Formula, System, Method, Remark, Mixing energy relative to isostructural TlF and TlH sheets [meV per atom]
Tl4H3F, sheet, PET-MAD-S 1.6 (machine-learned potential), doubtful: the cell and its end members may not have kept one structure, 7.397